| Compound | Symmetry | System | Method | Remark | Result |
|---|---|---|---|---|---|
| C on O's site in a stack of orthorhombic Hf0.5Zr0.5O2 between W(001) electrodes | - | in the electrode's outer plane at interface 1, at a site bonded to 2 Hf + 1 W, 7.5×10¹³ per cm² | PBEsol | one site in one model; the defect moves or rebonds away from this site | charge state of the C atom by Bader charge partitioning -1.65 e |
| reaction TiOF(g) + e⁻ → TiF⁻(g) + O(g) | - | - | B2GP-PLYP-D3(BJ)//ωB97X-D3(BJ) | not checked against measurements | thermochemical threshold at 0 K 6.03 eV |
| second intermediate in the aqueous cleavage of the Si-N bond of Si(NH2)2F-NHSiH3 (a cluster model of silicon nitride) by acid hydrolysis with H3O⁺ | - | 2 further explicit waters, etchant at 1 mol/L, associative path; at this point: adduct | B3LYP-D4/C-PCM | - | internuclear distance of the scissile Si–N bond to the leaving group 1.719 angstrom; Si–O bond distance (new bond) 1.642 angstrom; angle between the newly formed bond and the leaving-group bond 125 ° |
| a Si dangling bond (backed by three C) near the interface of SiO2 on the polar faces of 4H-SiC | - | 0.8 Å into the 4H-SiC from interface 1, the Si face, (0001), of 4H-SiC against SiO2, total charge 0, reaction: Si-H → bare Si + H in a nearby bond | HSE06 | one path at one site in one model; the bonds that change differ from those named; an end point may not be fully relaxed; the path dips below its end; the reactants have a lower arrangement; this method missed its lab check | energy of the final state relative to the initial state 2.14 eV |
| vacuum-separated HfO<sub>2</sub> (100) slab containing 6 cation planes and constructed from the antipolar orthorhombic structure (space group Pbca) | - | orientation referred to a 10.0 Å × 5.2 Å × 5.0 Å cell, in-plane strain ε<sub>xx</sub> = ε<sub>yy</sub> = +1.5%, uncovered faces | r2SCAN+rVV10 | not checked against measurements; it may have no barrier to the lower form; only metastable | mean bond distance from surface O to its 2 nearest-neighbor cations 1.97 angstrom; ⟨q<sub>Bader</sub>⟩ of surface O_2c -1.22 e; mean bond distance from surface O to its 4 nearest-neighbor cations 2.23 angstrom; ⟨q<sub>Bader</sub>⟩ of surface O_4c -1.37 e |
| gas-phase dissociation ZnEt(NMe2) → Zn(NMe2) + C2H5 | - | - | r2SCAN-D4//ωB97X-D3(BJ) | not checked against measurements | energy required to break the bond at T = 0 K 2.73 eV |
| non-crystalline In-Zn oxide of metal composition In:Zn = 1:2 | - | Zn atom (bonded to 3 O; to 4 O without the defect; 2.04 Å from the defect) at an O vacancy (charge 0; the missing O was bonded to 1 In and 3 Zn; nearest metals In at 1.9 Å, Zn at 2.0 Å, Zn at 2.5 Å, Zn at 2.6 Å and Zn at 3.3 Å) | r2SCAN | such values missed their lab check; a learned potential made the glass; the structure isn't a minimum in HSE06; includes a lasting rearrangement of the glass | ⁶⁷Zn quadrupole coupling constant (C_Q) -7.7 MHz; quadrupole asymmetry parameter η 0.74 |
| gaseous SnCl3I | - | name: trichloroiodotin | ωB97M-V//ωB97X-D3(BJ) | not checked against measurements | vertical IP 10.37 eV; ionization energy (adiabatic) 9.84 eV; electron affinity (adiabatic) 2.61 eV |
| Al(CH<sub>3</sub>)<sub>2</sub>* + TiBr<sub>4</sub>* -> Al(CH<sub>3</sub>)<sub>2</sub>Br* + TiBr<sub>3</sub>* on Al-terminated Al<sub>3</sub>Ti (110) | - | - | harmonic transition-state theory on optB88-vdW//rev-vdW-DF2 | the same calculation in rev-vdW-DF2 missed its lab check on barriers; the program warned about an electronic state; further bonds break past the saddle | lg(k<sub>f</sub>/s⁻¹) at 200 °C, site-normalised, unit coverages 8.8; lg(k<sub>f</sub>/s⁻¹) at 300 °C, site-normalised, unit coverages 9.4; lg(k<sub>f</sub>/s⁻¹) at 400 °C, site-normalised, unit coverages 9.8 |
| one Cu atom adsorbed on the Mo(110) slab with an applied equibiaxial tensile strain of 3% | - | - | PBEsol | not checked against measurements | surface migration energy by the hopping mechanism, easiest direction 0.290 eV |
| the reaction Ru(Me-amd)2(CO)2* + H* → Ru(Me-amd)(CO)2* + HMe-amd* on Ru(0001) precovered with 5.0 H per nm² | - | 1.59 nm² cell, HMe-amd: N,N'-dimethylacetamidine, Me-amd: N,N'-dimethylacetamidinate | rev-vdW-DF2 | the saddle has no imaginary mode on a rigid slab; the search may have missed a lower arrangement of the layer; the barrier may be too low, as DFT didn't follow the whole path; DFT didn't follow the whole path | d<sub>TS</sub>(Ru-N), breaking bond 2.12 angstrom; nitrogen-hydrogen distance in the activated complex (bond being formed) 2.22 angstrom; q<sub>ads</sub>(TS), net Bader charge -1.15 e; zero-point energy correction to the forward activation energy 0.00 eV |
| NiAl (nickel monoaluminide) | Pm-3m | free-standing (100) slab, 1.86 nm thick,, 13 atomic layers, symmetric Al termination | RPBE on rescaled r2SCAN geometries | this method missed its lab check on elements' work functions | workfunction ϕ 3.85 eV |
| bare Pt(111) | - | one impact of a neutral 14.3 eV Xe atom, incident at 45° from the normal, on a line that passes 1.69 Å from Pt at the top and 0.41 Å from Pt at the top, slab at 0 K | r2SCAN molecular dynamics | one trajectory, not a mean | final E<sub>k</sub>(remaining atoms) at t = 308 fs 2.45 eV; increase in potential energy at the end of the 308 fs run 2.17 eV; total energy absorbed by the damping that represents the bulk at the final time of 308 fs 1.10 eV |
| bare C54-TiSi2(001) | - | reaction HfCl4 → HfCl3* + Cl* at a full inhibitor layer of butanethiol (bound by BuSH → C4H9S* + H*; 5.1 per nm²), 1.57 nm² cell, gas at 10 Pa | transition-state theory on r2SCAN+rVV10 | not checked against measurements; an unconfirmed saddle; the inhibitors move aside, over an unknown barrier; the slab has a lower form; with estimated vibrations | log10 of the pre-exponential factor for the reaction from the adsorbed state in s⁻¹ at 250 °C 11.9; log10[k(250 °C)/s⁻¹] for the adsorbed precursor state reacting -9.6 |
| gaseous WCp(CO)(NO)⁻ | - | doublet, anion of: carbonyl(cyclopentadienyl)(nitrosyl)tungsten | ωB97X-D3(BJ) | - | Hirshfeld charge of the tungsten atom 0.12 e; Hirshfeld partial charge on the cyclopentadienyl (Cp) ligand -0.30 e; CO ligand charge (Hirshfeld) -0.33 e; Hirshfeld charge on the nitrosyl ligand -0.49 e; Hirshfeld spin density on W 0.92; Hirshfeld ρ<sub>spin</sub>(Cp) 0.15 |
| pseudomorphic Hf on Mg(0001) | - | 1 monolayer | r2SCAN+rVV10 | - | vacuum level relative to the Fermi level 4.44 eV; d<sub>min</sub> between first-ML atoms and substrate Mg 3.14 angstrom; magnitude of the Hirshfeld spin moment per top-layer atom 0.88 μB; d-band center (ε<sub>d</sub>) of the topmost layer relative to E<sub>F</sub> 1.44 eV |